| compound | case | functional | result |
|---|---|---|---|
| aqueous [Si(C3H2O4)(C3H3O4)(OH)(H2O)2] | octahedral, singlet, ligand bound by 3 carboxyl O, protonated at carboxyl O; ligand, in any protonation state: malonate | B3LYP-D4/C-PCM with no outer waters | shortest Si–O(carboxyl) bond length 1.750 Å; length of the longest silicon–carboxyl oxygen bond 1.779 Å; Si–OH bond length 1.681 Å; shortest Si–OH2 bond length 1.864 Å; length of the longest silicon–water bond 1.932 Å |
| [Si(C2O4)2(OH)2]2- (solvent: water) | octahedral, singlet, ligand bound by 4 carboxyl O; ligand, in any protonation state: oxalate | B3LYP-D4/C-PCM with no outer waters | shortest Si–O(carboxyl) bond length 1.833 Å; length of the longest silicon–carboxyl oxygen bond 1.873 Å; Si–OH bond length 1.703 Å |
| aqueous-phase [Si(C2H4NO2)2(OH)2] | octahedral, singlet, ligand bound by 2 amine N and 2 carboxyl O; ligand, in any protonation state: glycinate | B3LYP-D4/C-PCM with no outer waters | shortest Si–O(carboxyl) bond length 1.829 Å; length of the longest silicon–carboxyl oxygen bond 1.845 Å; Si–N_amine bond distance 1.945 Å; Si–OH bond length 1.707 Å |